First-principles data

| formula | space group | case | theory | remark | result |
|---|---|---|---|---|---|
| GdSeO3Cl | Pnma | (010) surface, 7.0 Å film | BEEF-vdW | - | magnetic moment 1.17 μB/atom |
| Ti4C2GeSn | P-6m2 | - | GGA-PBEsol | - | lowest zone-centre optic mode frequency (negative when imaginary) 80.18 1/cm |
| In₇GaTe₃Se₅ | P3m1 | neutral Te(In) (site 2 of 7), supercell of 48 atoms | r2SCAN+rVV10 | - | total magnetic moment per cell 1 μ_B; highest spin magnetic moment among all atomic sites 0.356 μ_B |
| SbTeCl | P3m1 | sheet, 2 layers | rVV10 | - | cleaving energy 0.48 J m⁻² |
| YRh₂Pt | C2/m | neutral v(Y) (20-fold site), supercell of 36 atoms | r2SCAN meta-GGA | - | electronic density of states near the Fermi level (within about 0.4 eV) 0.733 states/eV per atom |
| IrCo₂Pt(112̄0) surface | R3̄m | 6.6 Å slab | r2SCAN meta-GGA | - | electronic density of states near the Fermi level (within about 0.2 eV) 0.735 states/eV per atom; spin polarization near the Fermi level -43.48 %; highest spin magnetic moment among all atomic sites 2.218 μ_B |
| Al₂CS | P4̄m2 | Zn(Al), 1/16 substitution | PBEsol+D3(BJ) | doubtful: it includes the strain energy of another functional's geometry | ΔE_sub 2.40 eV |
| LaPdHg(101̄0) surface | P6̄2m | 20.0 Å slab | rev-vdW-DF2 | doubtful: it includes the strain energy of another functional's geometry | γ_surf 1.24 J m⁻² |
| GeS₂ | P4₂/nmc | Sc(Ge), 1/8 substitution | MACE-MPA-0 (machine-learned potential) | doubtful: it includes the strain energy of another functional's geometry | ΔE_sub -2.83 eV |
| Mg3HgTe4 | P-43m | - | r2SCAN meta-GGA | - | unit-cell parameter a 6.491 angstrom |
| KNa₂SbCl₆ | R3 | neutral Kᵢ, supercell of 30 atoms | GGA-PBEsol | - | total magnetic moment per cell 1 μ_B; highest spin magnetic moment among all atomic sites 0.388 μ_B |
| FeCo2PtNi4 | Pmmm | - | AM05 | - | electronic density of states near the Fermi level (within about 0.4 eV) 1.180 states/eV per atom; spin polarization near the Fermi level -56.07 %; highest spin magnetic moment among all atomic sites 2.657 μ_B |
| LaIrZn(112̄0) surface | P6̄m2 | 8.6 Å slab | r2SCAN meta-GGA | - | electronic density of states near the Fermi level (within about 0.2 eV) 0.444 states/eV per atom |
| MgAuZn₂(100) surface | I4̄m2 | 6.1 Å slab | rev-vdW-DF2 | doubtful | electronic density of states near the Fermi level (within about 0.2 eV) 0.425 states/eV per atom |
| Sc₄InGa₃N₈ | P3m1 | neutral v(N) (site 7 of 8), supercell of 48 atoms | r2SCAN meta-GGA | doubtful: the moment doesn't fit the electron count, so bands are partly filled on this k-mesh | theoretical widest band gap in the vicinity of the Fermi level 1.260 eV; theoretical highest occupied to lowest unoccupied eigenvalue gap 0.000 eV |
| SrHfV₂O₈ | P1̄ | neutral Va(V), 36-atom supercell, elemental reference states | MS0 | doubtful: it includes the strain energy of another functional's geometry | defect formation enthalpy ΔHf 11.85 eV |